tetragonal FrAuBr3 [I4/mmm, No. 139] | r2SCAN+rVV10 | shortest Au–Br bond length: 2.44 Å | shortest Fr–Br bond length: 3.88 Å
orthorhombic CaMgSn [Pnma, No. 62] | DFT-r2SCAN | shortest Mg–Sn bond length: 2.91 Å | shortest Ca–Sn bond length: 3.26 Å